Computed values

crystal, theory, closest W separation at the energetically most favourable adsorption site [Å], height above the topmost atom of the clean surface at the most stable adsorption site [Å], Bader charge at the lowest-energy site [e], magnitude of the adatom's Hirshfeld magnetic moment (spin only) at the lowest-energy site [μ_B]
a single C adatom on W(211), DFT (PBEsol), 2.11, 0.43, -1.26, 0.00